Calculations on initially clean monoclinic HfO2(-111) with 10.7 HCl per nm² adsorbed (periodic surface cell, 1.31 nm² in area) with r2SCAN+rVV10 (remark: a rebuilt layer, which a real surface needn't reach) yield a mean Bader charge before the modification (lifted surface Hf bonded to 6 Cl of the added atoms) of 2.69 e and a mean Bader charge after the modification (lifted surface Hf bonded to 6 Cl of the added atoms) of 2.47 e. With r2SCAN+rVV10, we obtain for initially clean Si(100)-p(2×2) with buckled dimers after adsorption of 5.1 Cl atoms per nm² (periodic surface cell, 1.18 nm² in area) a mean Bader charge before the modification (surface Si bonded to 1 Cl of the added atoms) of -0.01 e, a mean Bader charge after the modification (surface Si bonded to 1 Cl of the added atoms) of 0.73 e, a mean length of the intact back bonds to Si before the modification (surface Si bonded to 1 Cl of the added atoms) of 2.352 Å and a mean length of the intact back bonds to Si after the modification (surface Si bonded to 1 Cl of the added atoms) of 2.376 Å.